formula; system; method; remark; result
monoclinic gallia; Ta on the Ga site (Ta_Ga), charge +1, spin 1/2, on the Ga site with 6 O at a mean 2.00 Å, about Cs symmetry, nucleus: Ga with 4 O at 1.82 to 1.90 Å, 3.38 Å from the atom with the most spin; HSE06; sensitive to the k-mesh; "e²qQ/h for ⁶⁹Ga 21.8 MHz; quadrupole asymmetry parameter 0.09; atomic spin population (Voronoi partitioning) 0.001 electrons; atomic s spin population ρ_s (PAW sphere) 0.001 electrons"
gallium(III) nitride; Li interstitial paired with Li on the Ga site (Li_i–Li_Ga), charge +1, spin 1, about Cs symmetry, nucleus: Ga with 4 N at 1.91 to 2.00 Å and 1 Li at 2.48 Å, 2.0 Å from the atom with the most spin; r²SCAN on HSE06 geometries; -; "e²qQ/h for ⁶⁹Ga 23.4 MHz; atomic spin population (Voronoi partitioning) -0.003 electrons"